Computed values

r2SCAN+rVV10 run on bare NiO(100) surface, top Ni atom (originally bonded to 5 O) carrying 2 Cl and 1 CO (the surface has 2 H on its O atoms), simulation cell with a 1.38 nm² cross-section parallel to the surface (remark: a state may be metastable) finished: Bader partial charge on the nickel atom = 0.99 e, total ligand charge from Bader analysis = -1.36 e, outward displacement of the Ni atom = 2.02 angstrom, bond length from the Ni atom to its nearest bonded surface atom = 1.95 angstrom, number of surface bonds retained by the Ni atom = 1